Simulation summary

CdGeN2 (space group R-3m) by DFT-LDA (remark: without LO-TO splitting) => maximum zone-center phonon frequency (no LO-TO splitting) 899 cm^-1
Hf$_6$NiGe$_2$ (space group P$\bar{6}$2m, no. 189) by HSE06 hybrid DFT (remark: without LO-TO splitting) => maximum zone-center phonon frequency (no LO-TO splitting) 229 cm^-1
HfCu$_4$Au (space group F$\bar{4}$3m, no. 216) by DFT (PBEsol) (remark: without LO-TO splitting) => maximum zone-center phonon frequency (no LO-TO splitting) 346 cm^-1
SrZn2GaSi (space group I4mm) by HSE06 hybrid DFT (remark: without LO-TO splitting) => maximum zone-center phonon frequency (no LO-TO splitting) 313 cm^-1